First-principles data

According to HSE06 hybrid DFT, V_Se–N_Se vacancy–substitution complex, coplanar, in isolated monolayer 2H-MoSe₂ has a stable charge state at midgap Fermi level of -1 e, an upper limit of the stable charge-state range of 0.00 e and a most negative stable charge state of -1 e.

According to r2SCAN+rVV10, Hf-site Re in free-standing 1T-HfS₂ single layer has a stable charge state at midgap Fermi level of 0.00 e.

At the HSE06 hybrid DFT level, Pd on Te's site in free-standing monolayer 2H-MoTe2 shows a stable charge state at midgap Fermi level of 0.00 e, an upper limit of the stable charge-state range of 0.00 e and a most negative stable charge state of -1 e.

At the dielectric-dependent range-separated hybrid r2SCAN level, Ge on In's site in free-standing monolayer InSe shows a stable charge state at midgap Fermi level of 1 e, an upper limit of the stable charge-state range of 1 e and a most negative stable charge state of -1 e.

According to HSE06 hybrid DFT, O_ads on free-standing monolayer penta-PdS₂ has a stable charge state at midgap Fermi level of 0.00 e and a sole stable charge state of 0.00 e.

At the rev-vdW-DF2 level, substitutional Os on the Mo site in freestanding 2H-MoS₂ monolayer shows a stable charge state at midgap Fermi level of 0.00 e.

According to r2SCAN+rVV10, substitutional Pd on the W site in freestanding 2H-WS₂ monolayer has a stable charge state at midgap Fermi level of 0.00 e.

According to r2SCAN+rVV10, O on S's site in free-standing monolayer SnS (puckered) has a stable charge state at midgap Fermi level of 0.00 e.

According to HSE06 hybrid DFT, Fe on W's site beside an adatom of H in free-standing monolayer 2H-WSe2 has a stable charge state at midgap Fermi level of 0.00 e, an upper limit of the stable charge-state range of 1 e and a most negative stable charge state of -1 e.

According to dielectric-dependent range-separated hybrid r2SCAN, a vacancy of As in free-standing monolayer arsenene (buckled honeycomb) has a stable charge state at midgap Fermi level of 0.00 e, an upper limit of the stable charge-state range of 1 e and a most negative stable charge state of -1 e.

According to rev-vdW-DF2, an adatom of H on the Se face on free-standing monolayer WSSe (Janus 2H) has a stable charge state at midgap Fermi level of 0.00 e.

At the r2SCAN+rVV10 level, Sb on Sn's site beside a vacancy of S in free-standing monolayer 1T-SnS2 shows a stable charge state at midgap Fermi level of 1 e.